Calculated properties

Formula  Method  Remark  Result
single Mo adatom on the Al_0.75Si_0.25 top layer of Al(111)  transition-state theory on RPBE with r²SCAN+rVV10's prefactor  not checked against measurements; the adatom is metastable, as it's lower once it enters or rearranges the surface; the added element's arrangement is assumed  rate per path of hopping in the easiest direction (25 °C) 8.6e-13 s⁻¹; rate per path of hopping in the easiest direction (100 °C) 9.3e-08 s⁻¹; rate per path of hopping in the easiest direction (250 °C) 0.051 s⁻¹; rate per path of hopping in the easiest direction (400 °C) 78 s⁻¹
isolated Co adatom on Au(111) under 1.5% biaxial tensile strain  transition-state theory on r²SCAN+rVV10  not checked against measurements  rate per path of hopping in the easiest direction (25 °C) 5.7e+10 s⁻¹; rate per path of hopping in the easiest direction (100 °C) 1.3e+11 s⁻¹
a single Ag adatom on monolayer MoSe2  transition-state theory on PBEsol with r²SCAN+rVV10's prefactor  the same calculation in r2SCAN+rVV10 missed its lab check on barriers  rate per path of hopping in the easiest direction (25 °C) 3.5e+10 s⁻¹
a single Co adatom on Cu(111) with Mn in a quarter of its top layer  transition-state theory on RPBE with PBEsol's prefactor  not checked against measurements; the added element's arrangement is assumed; only a scale, as the barrier is under 3 kT  rate per path of hopping in the easiest direction (25 °C) 3.5e+11 s⁻¹; rate per path of hopping in the easiest direction (100 °C) 5.5e+11 s⁻¹; rate per path of hopping in the easiest direction (250 °C) 9.1e+11 s⁻¹; rate per path of hopping in the easiest direction (400 °C) 1.2e+12 s⁻¹
single adsorbed Rh atom on Rh(111) surface-alloyed with Sb to 25% of the top layer  transition-state theory on RPBE with PBEsol's prefactor  not checked against measurements; the added element's arrangement is assumed; only a scale, as the barrier is under 3 kT  rate per path of hopping in the easiest direction (400 °C) 1.2e+11 s⁻¹
Zn_1 on monolayer WS2  transition-state theory on PBEsol with r²SCAN+rVV10's prefactor  the same calculation in r2SCAN+rVV10 missed its lab check on barriers; only a scale, as the barrier is under 3 kT  rate per path of hopping in the easiest direction (25 °C) 2.2e+11 s⁻¹; rate per path of hopping in the easiest direction (100 °C) 2.8e+11 s⁻¹; rate per path of hopping in the easiest direction (250 °C) 3.5e+11 s⁻¹; rate per path of hopping in the easiest direction (400 °C) 3.9e+11 s⁻¹
P/Mo(100) (single adatom)  transition-state theory on RPBE with PBEsol's prefactor  the same calculation in r2SCAN+rVV10 missed its lab check on barriers  rate per path of hopping in the easiest direction (25 °C) 7.5e-16 s⁻¹; rate per path of hopping in the easiest direction (100 °C) 3.2e-10 s⁻¹; rate per path of hopping in the easiest direction (250 °C) 0.00083 s⁻¹; rate per path of hopping in the easiest direction (400 °C) 3.0 s⁻¹
single Ag adatom on θ-TaN(0001) carrying a complete NH layer on the next N sites  transition-state theory on rev-vdW-DF2  the same calculation in r2SCAN+rVV10 missed its lab check on barriers; an idealized termination; the prefactor is assumed, and may be tenfold off; only a scale, as the barrier is under 3 kT  rate per path of hopping in the easiest direction (25 °C) 3.2e+12 s⁻¹; rate per path of hopping in the easiest direction (100 °C) 4.6e+12 s⁻¹; rate per path of hopping in the easiest direction (250 °C) 7.5e+12 s⁻¹; rate per path of hopping in the easiest direction (400 °C) 1e+13 s⁻¹
isolated Ag adatom on Ir(111) under 3% biaxial tensile strain  transition-state theory on RPBE with r²SCAN+rVV10's prefactor  not checked against measurements; only a scale, as the barrier is under 3 kT  rate per path of hopping in the easiest direction (250 °C) 1.7e+11 s⁻¹; rate per path of hopping in the easiest direction (400 °C) 2.7e+11 s⁻¹
O/Zn(0001) (single adatom)  transition-state theory on RPBE with r²SCAN+rVV10's prefactor  the same calculation in r2SCAN+rVV10 missed its lab check on barriers  rate per path of hopping in the easiest direction (25 °C) 390 s⁻¹; rate per path of hopping in the easiest direction (100 °C) 49000 s⁻¹; rate per path of hopping in the easiest direction (250 °C) 1.2e+07 s⁻¹; rate per path of hopping in the easiest direction (400 °C) 2.6e+08 s⁻¹
a single Ge adatom on Si(111), with one F on each top Si atom  transition-state theory on r²SCAN+rVV10  this method missed its lab check on barriers; a lower site may have been missed; the adatom is metastable, as it's lower once it enters or rearranges the surface; an idealized termination  rate per path of hopping in the easiest direction (25 °C) 1.8e+09 s⁻¹; rate per path of hopping in the easiest direction (100 °C) 7e+09 s⁻¹; rate per path of hopping in the easiest direction (250 °C) 3.4e+10 s⁻¹; rate per path of hopping in the easiest direction (400 °C) 8e+10 s⁻¹
single W adatom on single-layer WSe2 with its in-plane lattice constant expanded by 1.5% in both directions  transition-state theory on HSE06//r²SCAN+rVV10 with r²SCAN+rVV10's prefactor  the same calculation in r2SCAN+rVV10 missed its lab check on barriers; the adatom is metastable, as it's lower once it enters or rearranges the surface  rate per path of hopping in the easiest direction (25 °C) 4.7e+09 s⁻¹; rate per path of hopping in the easiest direction (100 °C) 1.9e+10 s⁻¹; rate per path of hopping in the easiest direction (250 °C) 9.4e+10 s⁻¹; rate per path of hopping in the easiest direction (400 °C) 2.3e+11 s⁻¹
Cl adatom on bare InP(110)  transition-state theory on r²SCAN+rVV10  this method missed its lab check on barriers  rate per path of hopping in the easiest direction (25 °C) 2.3e+06 s⁻¹; rate per path of hopping in the easiest direction (100 °C) 3.5e+07 s⁻¹; rate per path of hopping in the easiest direction (250 °C) 7.9e+08 s⁻¹; rate per path of hopping in the easiest direction (400 °C) 4.4e+09 s⁻¹
single P adatom on bare CoSi2(111), ending in a Si-Co-Si trilayer  transition-state theory on rev-vdW-DF2  the same calculation in r2SCAN+rVV10 missed its lab check on barriers; the prefactor is assumed, and may be tenfold off  rate per path of hopping in the easiest direction (25 °C) 3.4e+07 s⁻¹; rate per path of hopping in the easiest direction (100 °C) 4.9e+08 s⁻¹; rate per path of hopping in the easiest direction (250 °C) 1.1e+10 s⁻¹; rate per path of hopping in the easiest direction (400 °C) 6.6e+10 s⁻¹